Calculated properties

With LAK on r2SCAN geometries, we obtain for an In atom (bonded to 5 O; 3.75 Å from the defect) at interstitial H (charge -1; as a hydroxyl; nearest metals In at 2.6 Å, In at 2.7 Å, In at 2.9 Å, In at 2.9 Å and Ga at 3.2 Å) in amorphous indium gallium zinc oxide with an atomic ratio of In:Ga:Zn = 3:2:1 (remark: such values missed their lab check, which had only other elements; a learned potential made the glass; it may ionize in a larger cell; metals trap two of the electrons, and in HSE06 such forms are almost never as stable as charge +1) a C_Q (e²qQ/h) of ¹¹⁵In of -341 MHz.
Calculations on N2H4 adsorbed on Mo(110) precovered with 3.6 Br per nm² (1.12 nm² cell) with rev-vdW-DF2 yield a minimum adsorbate–surface N–Mo distance of 2.28 Å, a N–H bond length in the adsorbate of 1.03 Å and a N–N bond distance in the adsorbate of 1.47 Å.
Calculations on Si-doped wurtzite AlN with Si on 6.25% of cation sites and charge-compensating vacancies on 2.08% of cation sites ((0001) film, -1% epitaxial strain, one Al44Si3N48 SQS supercell, single-domain state) with DFT (PBEsol) (remark: not checked against measurements) yield a 33 component of the piezoelectric stress tensor e of 1.41 C/m2, a 31 component of the piezoelectric stress tensor e of -0.67 C/m2, a 15 component of the piezoelectric stress tensor e of -0.42 C/m2 and an e31,eff of a substrate-clamped thin film of -1.07 C/m2.
Calculations on an extra Mo atom in hydrogenated amorphous silicon carbonitride (SiCN:H) with 39% H (charge +3, Fermi level at mid-gap, mean over cells' lowest sites) with HSE06 on r2SCAN geometries (remark: not checked against measurements; the glass is a bond-switching model; the glass settled further in some cells) yield a solution energy referenced to the isolated Mo atom of 1.81 eV.
Calculations on the reaction [C2H3O2]* + Ti(NMe2)4 → NMe2* + [C2H3O2]Ti(NMe2)3 (Ti(NMe2)4 = tetrakis(dimethylamido)titanium) at a full inhibitor layer of acetic acid (bound by AcOH + OH* → C2H3O2* + H2O; 3.4 per nm²), less one molecule per cell, on a-SiO2 slab with 4.1 surface OH per nm² (supercell area 1.45 nm², p_gas = 10 Pa) with transition-state theory on r2SCAN+rVV10 (remark: not checked against measurements; an unconfirmed saddle; one patch of a glass that a learned potential made; the slab has a lower form; with estimated vibrations) yield a log10 of the forward prefactor in s⁻¹ at 250 °C, with the adsorbed state as the initial state of 8.4 and a log10[k(250 °C)/s⁻¹] for the adsorbed precursor state reacting of 1.4.
Calculations on the reaction O-H* + MoCl5 → O-MoCl4* + HCl at a full inhibitor layer of hexafluoroacetylacetone (enol) (bound by Hhfac + OH* → C5HO2F6* + H2O; 2.7 per nm²) on a-Al2O3 slab with 7.2 surface OH per nm² (A = 1.11 nm² per cell) with r2SCAN+rVV10 (remark: not checked against measurements; one patch of a glass that a learned potential made; the slab has a lower form) yield a TS energy relative to separated reactants of 1.61 eV, a reaction barrier from the adsorbed state of 2.11 eV, a transition-state energy difference between the inhibited and uninhibited surfaces (inhibited − uninhibited, each at its best site) of 2.93 eV, a reaction energy from the separated reactants to the adsorbed products of 1.16 eV and a reaction energy to the fully separated products, referenced to the separated reactants of 0.79 eV.
With r2SCAN+rVV10, we obtain for the reaction O-H* + Hf(NEtMe)4 → O-Hf(NEtMe)3* + HNEtMe (first ligand exchange) on hydroxylated monoclinic ZrO2(-111), with 2.3 terminal OH, 2.3 bridging OH and 2.3 H2O per nm² (A = 1.33 nm² per surface cell) (remark: the saddle covers only a later part of the step) a d(H–N) at the TS (bond formed) of 1.04 Å, a d(Hf–O) at the TS (bond formed) of 3.21 Å, a TS bond length of the O–H bond that is cleaved of 1.67 Å, a TS bond length of the Hf–N bond that is cleaved of 2.32 Å and a lower limit of the transition-state imaginary frequency of 33 1/cm.
Calculations on an O atom (bonded to 2 Ga and 1 Zn at 1.82 to 1.98 Å) in amorphous In-Ga-Zn oxide (In:Ga:Zn = 2:1:3) (defect-free, quenched sample 2) with r2SCAN with semicore states (remark: such values missed their lab check; a learned potential made the glass) yield a C_Q (e²qQ/h) of ¹⁷O of 4.41 MHz.